According to DFT-r2SCAN, TiRhPtGa in I-4m2, no. 119 has a shear modulus of 82.9 GPa, a Young's modulus of 220 GPa, a Poisson ratio of 0.33, a density of 11.9 g/cm³, a hydrostatic bulk modulus of 216 GPa and a universal anisotropy index of 1.1. At the r2SCAN+U+rVV10 level, MnF₃·3H₂O in P2₁/c, no. 14 shows an effective density of valence states at 300 K of 1.1e+21 per cm³, a distance to the next valence band of its spin of 0.00 eV and a distance to the valence top of the other spin of 1.71 eV. According to DFT-r2SCAN, Ba₃Mg₂Al₇ in R-3m, no. 166 has a field gradient Vzz (Mg) of -1.00 ×10²¹ V/m², a field gradient's asymmetry (Mg) of 0.00, a quadrupole coupling size (Mg) of 4.81 MHz and a highest NQR line (Mg) of 1.44 MHz. At the DFT-r2SCAN level, Sr₂CeZrO₆ in P2₁/c, no. 14 shows a mean Bader basin volume (Sr) of 16.8 Å³, a mean Bader basin volume (Ce) of 15.4 Å³, a mean Bader basin volume (Zr) of 10.1 Å³ and a mean Bader basin volume (O) of 15.0 Å³. At the DFT-r2SCAN level, Pd₆Zn₅As in Immm, no. 71 shows a states at the Fermi level per eV per atom of its element (Pd 4d) of 0.22, a states at the Fermi level per eV per atom of its element (Zn 3d) of 0.006, a states at the Fermi level per eV per atom of its element (As 4s) of 0.11 and a states at the Fermi level per eV per atom of its element (As 4p) of 0.40. According to r2SCAN+rVV10, FeVSe₂ in P-4m2, no. 115 has a permittivity at 633 nm (ε1) of 8.3 and a permittivity at 633 nm (ε2) of 5.1. At the r2SCAN+rVV10 level, Ac₄Ir₂S in R-3m, no. 166 shows a reflectance (450 nm) of 38 %, a reflectance (550 nm) of 27 %, a reflectance (633 nm) of 47 % and a reflectance (650 nm) of 49 %. According to DFT-r2SCAN, MgTa₂Ru₃ in P4/mmm, no. 123 has a shear modulus of 113 GPa, a Young's modulus of 283 GPa, a Poisson ratio of 0.25, a density of 12.2 g/cm³, a hydrostatic bulk modulus of 189 GPa and a universal anisotropy index of 0.13.